First-principles data

| Compound | Case | Functional | Remark | d_SAM (top uncoated-surface atom to top adsorbate atom, excl. H) [angstrom] |
|---|---|---|---|---|
| bare Al(111) | ordered monolayer of the phosphonic acid C12H27O3P (R-PO(OH)2 → RPO3* + H2, R = dodecyl), 4.15 molecules per nm², 2 per cell | rev-vdW-DF2 | this kind of calculation missed its lab check | 14.1 |
| bare tetragonal SrTiO3(001), TiO2-ended | ordered monolayer of the alcohol C18H38O (R-OH → RO* + H*, R = octadecyl, H* on a surface anion), grafting density 3.3 molecules/nm², 1 per simulation cell | rev-vdW-DF2 | this kind of calculation missed its lab check | 15.1 |
| bare NiAl(110) | ordered monolayer of the thiol C6H5F9S (R-SH → RS* + ½ H2, R = 1H,1H,2H,2H-perfluorohexyl), 2.89 molecules per nm², 1 per cell | rev-vdW-DF2 | this kind of calculation missed its lab check | 7.7 |
| pristine AlN(10-10) | ordered monolayer of the thiol C11H22S (R-SH → RS* + H*, R = undec-10-enyl, H* on a surface anion), grafting density 4.32 molecules/nm², 2 per simulation cell | rev-vdW-DF2 | this kind of calculation missed its lab check | 12.7 |
| bare CoSi2(111), ending in a Si-Co-Si trilayer | ordered monolayer of the amine C10H6F17N (R-NH2 → RNH2*, R = 1H,1H,2H,2H-perfluorodecyl), grafting density 3.28 molecules/nm², 2 per simulation cell | rev-vdW-DF2 | this kind of calculation missed its lab check | 13.0 |
| pristine TiC(100) | ordered monolayer of the carboxylic acid C9H18O2 (R-COOH → RCOO* + ½ H2, R = octyl), grafting density 3.57 molecules/nm², 1 per simulation cell | rev-vdW-DF2 | this kind of calculation missed its lab check | 9.3 |
| clean Ni(111) | ordered monolayer of the carboxylic acid C5H10O2 (R-COOH → RCOO* + ½ H2, R = butyl), grafting density 3.85 molecules/nm², 1 per simulation cell | rev-vdW-DF2 | this kind of calculation missed its lab check | 6.1 |
| pristine GaN(10-10) | ordered monolayer of the alcohol C18H38O (R-OH → RO* + H*, R = octadecyl, H* on a surface anion), grafting density 3.04 molecules/nm², 1 per simulation cell | rev-vdW-DF2 | this kind of calculation missed its lab check | 13.5 |
| clean Cu(100) | ordered monolayer of the thiol C6HF5S (R-SH → RS* + ½ H2, R = pentafluorophenyl), grafting density 2.63 molecules/nm², 1 per simulation cell | rev-vdW-DF2 | this kind of calculation missed its lab check; without the metal adatoms that real thiolates bind | 7.4 |
| pristine RuO2(110) | ordered monolayer of the amine C4H11N (R-NH2 → RNH2*, R = butyl), grafting density 2.55 molecules/nm², 1 per simulation cell | rev-vdW-DF2 | this kind of calculation missed its lab check; r2SCAN+rVV10's magnetism here may be an artefact; without spin, though the layer may be magnetic | 2.9 |
| clean Au(111) | ordered monolayer of the alkyne C8H6 (R-C≡CH → RCC* + ½ H2, R = phenyl), grafting density 3.92 molecules/nm², 2 per simulation cell | rev-vdW-DF2 | this kind of calculation missed its lab check; without the herringbone reconstruction | 5.9 |
| clean Ag(111) | ordered monolayer of the phosphonic acid C4H11O3P (R-PO(OH)2 → RPO3* + H2, R = butyl), grafting density 3.97 molecules/nm², 2 per simulation cell | rev-vdW-DF2 | this kind of calculation missed its lab check | 6.2 |